Simulation summary

| crystal | system | functional | remark | result |
|---|---|---|---|---|
| Kr + Sr system (two neutral atoms in free space) | lowest electronic state found, unrestricted calculation | scalar-relativistic Hartree-Fock | unlike r2SCAN's | net unpaired electron count at an internuclear distance of 1.1 Å 4 |
| Sc + Hg system (two neutral atoms in free space) | lowest electronic state found, unrestricted calculation | scalar-relativistic r²SCAN | - | net unpaired electron count at an internuclear distance of 0.7 Å 3; net unpaired electron count at an internuclear distance of 0.8 Å 3; net unpaired electron count at an internuclear distance of 0.9 Å 3; net unpaired electron count at an internuclear distance of 1 Å 3; net unpaired electron count at an internuclear distance of 1.1 Å 3; net unpaired electron count at an internuclear distance of 1.2 Å 3 |
| Se + Pd system (two neutral atoms in free space) | lowest electronic state found, unrestricted calculation | scalar-relativistic PBE0 | unlike r2SCAN's | net unpaired electron count at an internuclear distance of 0.3 Å 2; net unpaired electron count at an internuclear distance of 0.4 Å 0.00; net unpaired electron count at an internuclear distance of 1 Å 0.00 |
| an isolated pair of neutral Mg and Y atoms | lowest electronic state found, spin-unrestricted | scalar-relativistic Hartree-Fock | unlike r2SCAN's | net unpaired electron count at an internuclear distance of 0.7 Å 5; net unpaired electron count at an internuclear distance of 0.8 Å 5; net unpaired electron count at an internuclear distance of 0.9 Å 5; net unpaired electron count at an internuclear distance of 1 Å 5; net unpaired electron count at an internuclear distance of 1.1 Å 5; net unpaired electron count at an internuclear distance of 1.6 Å 1 |
| an isolated pair of neutral Fe and Sn atoms | lowest electronic state found, spin-unrestricted | scalar-relativistic r²SCAN | spin-contaminated, so the true ground state's may differ | net unpaired electron count at an internuclear distance of 2.2 Å 2 |
| O + Ca system (two neutral atoms in free space) | lowest electronic state found, unrestricted calculation | scalar-relativistic LDA | unlike r2SCAN's | net unpaired electron count at an internuclear distance of 0.125 Å 2; net unpaired electron count at an internuclear distance of 0.15 Å 2; net unpaired electron count at an internuclear distance of 0.2 Å 2; net unpaired electron count at an internuclear distance of 0.25 Å 2; net unpaired electron count at an internuclear distance of 0.3 Å 2; net unpaired electron count at an internuclear distance of 0.35 Å 2 |
| He + B system (two neutral atoms in free space) | lowest electronic state found, unrestricted calculation | scalar-relativistic ωB97M-V | unlike r2SCAN's | net unpaired electron count at an internuclear distance of 0.3 Å 1; net unpaired electron count at an internuclear distance of 0.35 Å 1; net unpaired electron count at an internuclear distance of 0.4 Å 1; net unpaired electron count at an internuclear distance of 0.45 Å 1; net unpaired electron count at an internuclear distance of 0.7 Å 1; net unpaired electron count at an internuclear distance of 0.8 Å 1 |
| an isolated pair of neutral Zr and In atoms | lowest electronic state found, spin-unrestricted | scalar-relativistic r²SCAN | - | net unpaired electron count at an internuclear distance of 2.2 Å 5; net unpaired electron count at an internuclear distance of 2.4 Å 5; net unpaired electron count at an internuclear distance of 2.6 Å 5 |
| Mn + Bi system (two neutral atoms in free space) | lowest electronic state found, unrestricted calculation | scalar-relativistic Hartree-Fock | unlike r2SCAN's | net unpaired electron count at an internuclear distance of 1.1 Å 4; net unpaired electron count at an internuclear distance of 1.3 Å 6 |
| Al + S system (two neutral atoms in free space) | lowest electronic state found, unrestricted calculation | scalar-relativistic r²SCAN | - | net unpaired electron count at an internuclear distance of 1 Å 1; net unpaired electron count at an internuclear distance of 1.1 Å 1; net unpaired electron count at an internuclear distance of 1.2 Å 1; net unpaired electron count at an internuclear distance of 1.3 Å 1; net unpaired electron count at an internuclear distance of 1.4 Å 1; net unpaired electron count at an internuclear distance of 1.5 Å 1 |
| Cu + Pb system (two neutral atoms in free space) | lowest electronic state found, unrestricted calculation | scalar-relativistic Hartree-Fock | unlike r2SCAN's | net unpaired electron count at an internuclear distance of 1.6 Å 3; net unpaired electron count at an internuclear distance of 1.8 Å 3; net unpaired electron count at an internuclear distance of 2 Å 3; net unpaired electron count at an internuclear distance of 2.2 Å 3 |
| F + Tc system (two neutral atoms in free space) | lowest electronic state found, unrestricted calculation | scalar-relativistic CCSD(T) | unlike r2SCAN's | net unpaired electron count at an internuclear distance of 1.3 Å 0.00 |
| Nb + Ru system (two neutral atoms in free space) | lowest electronic state found, unrestricted calculation | scalar-relativistic r²SCAN | spin-contaminated, so the true ground state's may differ | net unpaired electron count at an internuclear distance of 0.4 Å 1; net unpaired electron count at an internuclear distance of 1.6 Å 1; net unpaired electron count at an internuclear distance of 2 Å 1 |
| Sr + Te system (two neutral atoms in free space) | lowest electronic state found, unrestricted calculation | scalar-relativistic r²SCAN | - | net unpaired electron count at an internuclear distance of 2.4 Å 0.00; net unpaired electron count at an internuclear distance of 2.6 Å 0.00 |
| Ca + Ag system (two neutral atoms in free space) | lowest electronic state found, unrestricted calculation | scalar-relativistic r²SCAN | - | net unpaired electron count at an internuclear distance of 0.6 Å 3; net unpaired electron count at an internuclear distance of 0.7 Å 1; net unpaired electron count at an internuclear distance of 0.8 Å 1; net unpaired electron count at an internuclear distance of 0.9 Å 1; net unpaired electron count at an internuclear distance of 1 Å 1; net unpaired electron count at an internuclear distance of 1.1 Å 1 |
| Na + As system (two neutral atoms in free space) | lowest electronic state found, unrestricted calculation | scalar-relativistic MP2 | unlike r2SCAN's | net unpaired electron count at an internuclear distance of 1.6 Å 0.00 |
| Cd + Ba system (two neutral atoms in free space) | lowest electronic state found, unrestricted calculation | scalar-relativistic MP2 | less sure, as one determinant describes the pair poorly; unlike r2SCAN's | net unpaired electron count at an internuclear distance of 0.6 Å 2; net unpaired electron count at an internuclear distance of 3.25 Å 0.00 |
| V + Ge system (two neutral atoms in free space) | lowest electronic state found, unrestricted calculation | scalar-relativistic r²SCAN | spin-contaminated, so the true ground state's may differ | net unpaired electron count at an internuclear distance of 1.8 Å 3; net unpaired electron count at an internuclear distance of 2 Å 3; net unpaired electron count at an internuclear distance of 2.2 Å 3 |
| Ti + Pb system (two neutral atoms in free space) | lowest electronic state found, unrestricted calculation | scalar-relativistic r²SCAN | - | net unpaired electron count at an internuclear distance of 2.2 Å 4; net unpaired electron count at an internuclear distance of 2.4 Å 4 |
| an isolated pair of neutral Al and Cd atoms | lowest electronic state found, spin-unrestricted | scalar-relativistic r²SCAN | - | net unpaired electron count at an internuclear distance of 1.8 Å 1; net unpaired electron count at an internuclear distance of 2 Å 1; net unpaired electron count at an internuclear distance of 2.2 Å 1; net unpaired electron count at an internuclear distance of 2.4 Å 1; net unpaired electron count at an internuclear distance of 2.6 Å 1 |
| P + Fe system (two neutral atoms in free space) | lowest electronic state found, unrestricted calculation | scalar-relativistic r²SCAN | - | net unpaired electron count at an internuclear distance of 1.8 Å 5; net unpaired electron count at an internuclear distance of 2 Å 5 |
| an isolated pair of neutral Ni and Br atoms | lowest electronic state found, spin-unrestricted | scalar-relativistic r²SCAN | - | net unpaired electron count at an internuclear distance of 0.6 Å 1; net unpaired electron count at an internuclear distance of 0.7 Å 1; net unpaired electron count at an internuclear distance of 0.8 Å 1; net unpaired electron count at an internuclear distance of 0.9 Å 1; net unpaired electron count at an internuclear distance of 1 Å 1; net unpaired electron count at an internuclear distance of 1.1 Å 1 |
| S + Cd system (two neutral atoms in free space) | lowest electronic state found, unrestricted calculation | scalar-relativistic r²SCAN | - | net unpaired electron count at an internuclear distance of 0.6 Å 0.00; net unpaired electron count at an internuclear distance of 0.7 Å 0.00; net unpaired electron count at an internuclear distance of 0.8 Å 0.00; net unpaired electron count at an internuclear distance of 0.9 Å 0.00; net unpaired electron count at an internuclear distance of 1 Å 0.00; net unpaired electron count at an internuclear distance of 1.1 Å 0.00 |
| an isolated pair of neutral As and Ru atoms | lowest electronic state found, spin-unrestricted | scalar-relativistic MP2 | unlike r2SCAN's | net unpaired electron count at an internuclear distance of 0.8 Å 1; net unpaired electron count at an internuclear distance of 1 Å 1; net unpaired electron count at an internuclear distance of 2 Å 1 |
| an isolated pair of neutral F and K atoms | lowest electronic state found, spin-unrestricted | scalar-relativistic r²SCAN | - | net unpaired electron count at an internuclear distance of 1 Å 0.00; net unpaired electron count at an internuclear distance of 1.1 Å 0.00; net unpaired electron count at an internuclear distance of 1.2 Å 0.00; net unpaired electron count at an internuclear distance of 1.3 Å 0.00; net unpaired electron count at an internuclear distance of 1.4 Å 0.00; net unpaired electron count at an internuclear distance of 1.5 Å 0.00 |
| Mn + La system (two neutral atoms in free space) | lowest electronic state found, unrestricted calculation | scalar-relativistic LDA | unlike r2SCAN's | net unpaired electron count at an internuclear distance of 0.4 Å 2; net unpaired electron count at an internuclear distance of 1.6 Å 0.00 |
| an isolated pair of neutral Al and Cs atoms | lowest electronic state found, spin-unrestricted | scalar-relativistic CCSD(T) | unlike r2SCAN's | net unpaired electron count at an internuclear distance of 0.8 Å 2; net unpaired electron count at an internuclear distance of 0.9 Å 2; net unpaired electron count at an internuclear distance of 1 Å 2 |
| K + Te system (two neutral atoms in free space) | lowest electronic state found, unrestricted calculation | scalar-relativistic PBE0 | unlike r2SCAN's | net unpaired electron count at an internuclear distance of 0.25 Å 3 |
| Ti + Ru system (two neutral atoms in free space) | lowest electronic state found, unrestricted calculation | scalar-relativistic PBE0 | unlike r2SCAN's | net unpaired electron count at an internuclear distance of 0.45 Å 2; net unpaired electron count at an internuclear distance of 0.5 Å 2 |
| isolated Li⁰–Li⁰ atom pair | lowest electronic state found, unrestricted calculation | scalar-relativistic Hartree-Fock | unlike r2SCAN's | net unpaired electron count at an internuclear distance of 0.125 Å 4; net unpaired electron count at an internuclear distance of 0.4 Å 2; net unpaired electron count at an internuclear distance of 0.45 Å 2; net unpaired electron count at an internuclear distance of 1.4 Å 2; net unpaired electron count at an internuclear distance of 1.5 Å 2; net unpaired electron count at an internuclear distance of 1.6 Å 2 |
| Sc + Nb system (two neutral atoms in free space) | lowest electronic state found, unrestricted calculation | scalar-relativistic MP2 | unlike r2SCAN's | net unpaired electron count at an internuclear distance of 1.8 Å 2 |
| an isolated pair of neutral Rh and Xe atoms | lowest electronic state found, spin-unrestricted | scalar-relativistic r²SCAN | - | net unpaired electron count at an internuclear distance of 0.8 Å 1; net unpaired electron count at an internuclear distance of 0.9 Å 1; net unpaired electron count at an internuclear distance of 1 Å 1; net unpaired electron count at an internuclear distance of 1.1 Å 1; net unpaired electron count at an internuclear distance of 1.2 Å 1; net unpaired electron count at an internuclear distance of 1.3 Å 1 |